Simulation summary

When substitutional Ge on the Si site in PtNiSi (P4/nmm) (1 in 8) is calculated with r2SCAN+SOC, the electronic DOS in a window of about ±0.4 eV centered on the Fermi energy is 0.173 states/eV per atom.

When MoCuAl4 (I4/mmm) is calculated with BEEF-vdW, the electronic DOS in a window of about ±0.4 eV centered on the Fermi energy is 0.181 states/eV per atom.

When MnPdCo3Ni3 (Pm) is calculated with optB86b-vdW, the electronic DOS in a window of about ±0.4 eV centered on the Fermi energy is 1.224 states/eV per atom, the spin polarization near E_F is -54.21 % and the maximum site-projected spin moment is 3.250 μB.

When Pt3Al (P4/mbm) is calculated with AM05, the electronic DOS in a window of about ±0.4 eV centered on the Fermi energy is 0.542 states/eV per atom.

When Fe7B3 (P63mc) is calculated with OFR2, the electronic DOS in a window of about ±0.4 eV centered on the Fermi energy is 0.679 states/eV per atom, the spin polarization near E_F is -35.53 % and the maximum site-projected spin moment is 2.277 μB.

We ran r2SCAN meta-GGA on MgHfZrPd (P4mm) and found that its electronic DOS in a window of about ±0.4 eV centered on the Fermi energy is 0.545 states/eV per atom.

We ran HSE06 hybrid DFT on Cr15Sb (Immm) (close pair) and found that its electronic DOS in a window of about ±0.4 eV centered on the Fermi energy is 0.452 states/eV per atom.

When a neutral Sc antisite on the Ni site in MgScNi4 (F-43m) (24-atom cell) is calculated with DFT (PBEsol), the electronic DOS in a window of about ±0.4 eV centered on the Fermi energy is 0.720 states/eV per atom.

We ran r2SCAN meta-GGA on SrPdSb (P63/mmc) and found that its electronic DOS in a window of about ±0.4 eV centered on the Fermi energy is 0.568 states/eV per atom.

When Mn substituting for Cu in TiPt2Cu (P4/mmm) (1 in 8) is calculated with r2SCAN meta-GGA, the electronic DOS in a window of about ±0.4 eV centered on the Fermi energy is 0.459 states/eV per atom, the spin polarization near E_F is -8.48 %, the total spin moment m_s of the cell is 4.528 μB and the maximum site-projected spin moment is 4.177 μB.

We ran DFT (PBEsol) on a neutral P antisite on the Sb site in Sr4SbP2 (I-42d) (28-atom cell) and found that its electronic DOS in a window of about ±0.4 eV centered on the Fermi energy is 0.773 states/eV per atom.

When Hf substituting for Ta in TaVRh6 (P4/mmm) (1 in 4) is calculated with TM, the electronic DOS in a window of about ±0.4 eV centered on the Fermi energy is 0.646 states/eV per atom.